First-principles data

In3Sb2As (P3m1)
functional: GGA-PBE
mass per unit volume: 5.367 g/cm3
average distance from each atom to its closest neighbor: 2.774 angstrom
a-axis lattice constant: 4.591 angstrom
unit-cell parameter c: 11.24 angstrom
Sb-site bond length averaged over the 4 nearest neighbours: 2.846 angstrom

HfWO5 (Pmn2_1)
functional: GGA-PBE
mass per unit volume: 7.223 g/cm3
average distance from each atom to its closest neighbor: 1.903 angstrom
a-axis lattice constant: 3.861 angstrom
b lattice parameter: 3.947 angstrom
unit-cell parameter c: 13.35 angstrom
Hf-site bond length averaged over the 5 nearest neighbours: 2.048 angstrom

Zn3PBi (Pmmm), P = 16 GPa
functional: GGA-PBEsol
mass per unit volume: 8.386 g/cm3
average distance from each atom to its closest neighbor: 2.369 angstrom
Bi-site bond length averaged over the 6 nearest neighbours: 2.840 angstrom

NdCoO3 (Pm-3m)
functional: GGA-PBEsol
mass per unit volume: 8.147 g/cm3
average distance from each atom to its closest neighbor: 2.010 angstrom
a-axis lattice constant: 3.713 angstrom
Co-site bond length averaged over the 6 nearest neighbours: 1.857 angstrom
experiment: a = 3.777 Å (perovskite); NdCoO3 (perovskite, Pnma): density 7.738 g/cm³ (from unit-cell volume)

TaNb2P3 (Immm)
functional: r²SCAN
mass per unit volume: 7.824 g/cm3
average distance from each atom to its closest neighbor: 2.492 angstrom
a-axis lattice constant: 3.582 angstrom
b lattice parameter: 5.045 angstrom
unit-cell parameter c: 10.80 angstrom
P-site bond length averaged over the 6 nearest neighbours: 2.536 angstrom

ordered ReS1.5Te0.5 (P3m1)
functional: PBE+D3(BJ)
mass per unit volume: 8.863 g/cm3
average distance from each atom to its closest neighbor: 2.445 angstrom
a-axis lattice constant: 3.226 angstrom
unit-cell parameter c: 12.39 angstrom
Re-site bond length averaged over the 6 nearest neighbours: 2.483 angstrom

AuAgCd6 (R-3m)
functional: GGA-PBE
mass per unit volume: 9.811 g/cm3
average distance from each atom to its closest neighbor: 2.976 angstrom
a-axis lattice constant: 4.885 angstrom
unit-cell parameter c: 24.06 angstrom
mean radius of the first coordination shell around the cadmium site: 3.049 angstrom

ordered GeS0.5Se0.5 (P4/nmm)
functional: r²SCAN
mass per unit volume: 4.739 g/cm3
average distance from each atom to its closest neighbor: 2.466 angstrom
a-axis lattice constant: 3.938 angstrom
unit-cell parameter c: 11.58 angstrom
Ge-site bond length averaged over the 6 nearest neighbours: 2.823 angstrom

ordered SnS0.8Se0.2 (C2/m)
functional: GGA-PBE
mass per unit volume: 5.203 g/cm3
average distance from each atom to its closest neighbor: 2.911 angstrom
a-axis lattice constant: 13.80 angstrom
b lattice parameter: 4.167 angstrom
unit-cell parameter c: 10.21 angstrom
lattice angle β of the conventional cell: 119.5 °

Sn2CGe (R3m)
functional: GGA-PBE
mass per unit volume: 5.882 g/cm3
average distance from each atom to its closest neighbor: 2.344 angstrom
a-axis lattice constant: 3.960 angstrom
unit-cell parameter c: 20.09 angstrom
mean radius of the first coordination shell around the tin site: 2.331 angstrom

Co9S8 (nonacobalt octasulfide) (Fm-3m), (001) in-plane biaxial strain of +0.75%
functional: GGA-PBE
mass per unit volume: 5.519 g/cm3
average distance from each atom to its closest neighbor: 2.148 angstrom
distance from sulfur to the closest atom in its first coordination shell: 2.102 angstrom
maximum first-shell bond length around sulfur: 2.365 angstrom
ε_⊥ (normal to the (001) plane): -0.551 %
experiment: unstrained Co9S8 (Fm-3m): density 5.321 g/cm³ (pycnometry)

BaO (baria) (P4/nmm)
functional: rev-vdW-DF2
mass per unit volume: 6.349 g/cm3
average distance from each atom to its closest neighbor: 2.579 angstrom
a-axis lattice constant: 4.653 angstrom
unit-cell parameter c: 3.705 angstrom
Ba-site bond length averaged over the 4 nearest neighbours: 2.579 angstrom
experiment: BaO (Fm-3m): density 5.992 g/cm³

LiNbO3 (lithium metaniobate) (R3c), P = 12 GPa
functional: GGA-PBEsol
mass per unit volume: 5.086 g/cm3
average distance from each atom to its closest neighbor: 1.885 angstrom
smallest separation between any niobium atom and another atom: 1.873 angstrom
experiment: LiNbO3 (trigonal, R3c) at ambient pressure: density 4.64 g/cm³ (X-ray density)

BaSrNbTiO6 (Pmmm)
functional: r²SCAN
mass per unit volume: 5.919 g/cm3
average distance from each atom to its closest neighbor: 2.170 angstrom
a-axis lattice constant: 4.022 angstrom
b lattice parameter: 5.669 angstrom
unit-cell parameter c: 5.681 angstrom
Nb-site bond length averaged over the 6 nearest neighbours: 2.010 angstrom

α-MnS (Fm-3m)
functional: GGA-PBE
remark: not the ground state
mass per unit volume: 4.390 g/cm3
average distance from each atom to its closest neighbor: 2.543 angstrom
a-axis lattice constant: 5.087 angstrom
Mn-site bond length averaged over the 6 nearest neighbours: 2.543 angstrom
experiment: density 3.99 g/cm³ (cubic, theoretical density), a = 5.2 Å (face-centred cubic, X-ray diffraction)

ordered NbS1.5Se0.5 (P-6m2)
functional: PBE+D3(BJ)
mass per unit volume: 5.183 g/cm3
average distance from each atom to its closest neighbor: 2.497 angstrom
a-axis lattice constant: 3.333 angstrom
unit-cell parameter c: 24.04 angstrom
Nb-site bond length averaged over the 6 nearest neighbours: 2.498 angstrom

Ag2CO3 (disilver carbonate) (C2/m)
functional: GGA-PBEsol
mass per unit volume: 6.047 g/cm3
average distance from each atom to its closest neighbor: 1.683 angstrom
a-axis lattice constant: 9.194 angstrom
b lattice parameter: 5.075 angstrom
unit-cell parameter c: 6.971 angstrom
lattice angle β of the conventional cell: 111.4 °
experiment: Ag2CO3 (P21/m): density 6.08 g/cm³ (298 K)

Sb2Sr2CaFe2O8 (I4/mmm)
functional: PBE+D3(BJ)
mass per unit volume: 5.599 g/cm3
average distance from each atom to its closest neighbor: 2.107 angstrom
a-axis lattice constant: 3.670 angstrom
unit-cell parameter c: 30.75 angstrom
Fe-site bond length averaged over the 4 nearest neighbours: 1.839 angstrom

Co2GeSi (P4/mmm)
functional: GGA-PBEsol
mass per unit volume: 8.076 g/cm3
average distance from each atom to its closest neighbor: 2.405 angstrom
a-axis lattice constant: 2.729 angstrom
unit-cell parameter c: 6.036 angstrom
Co-site bond length averaged over the 14 nearest neighbours: 2.612 angstrom

NiSb3 (Im-3), (110) in-plane biaxial strain of -1.5%
functional: GGA-PBE
mass per unit volume: 7.225 g/cm3
average distance from each atom to its closest neighbor: 2.567 angstrom
distance from nickel to the closest atom in its first coordination shell: 2.559 angstrom
maximum first-shell bond length around nickel: 2.594 angstrom
ε_⊥ (normal to the (110) plane): 1.348 %

TaSnS2Te2 (P-6m2)
functional: PBE+D3(BJ)
mass per unit volume: 7.364 g/cm3
average distance from each atom to its closest neighbor: 2.883 angstrom
a-axis lattice constant: 3.316 angstrom
unit-cell parameter c: 14.66 angstrom
Sn-site bond length averaged over the 6 nearest neighbours: 3.296 angstrom

NbPtSe4 (P2/m)
functional: PBE+D3(BJ)
mass per unit volume: 7.824 g/cm3
average distance from each atom to its closest neighbor: 2.554 angstrom
a-axis lattice constant: 5.660 angstrom
b lattice parameter: 3.626 angstrom
unit-cell parameter c: 6.245 angstrom
lattice angle β of the conventional cell: 90.78 °

B1 carborundum, (001) in-plane biaxial strain of +1%
functional: GGA-PBEsol
mass per unit volume: 4.002 g/cm3
average distance from each atom to its closest neighbor: 2.002 angstrom
distance from silicon to the closest atom in its first coordination shell: 2.002 angstrom
maximum first-shell bond length around silicon: 2.039 angstrom
ε_⊥ (normal to the (001) plane): -0.839 %
experiment: unstrained SiC (moissanite (hexagonal), P63mc): density 3.2 g/cm³

ZnIn2SnO6 (R-3)
functional: GGA-PBE
mass per unit volume: 6.541 g/cm3
average distance from each atom to its closest neighbor: 2.114 angstrom
a-axis lattice constant: 5.503 angstrom
unit-cell parameter c: 14.80 angstrom
Sn-site bond length averaged over the 6 nearest neighbours: 2.106 angstrom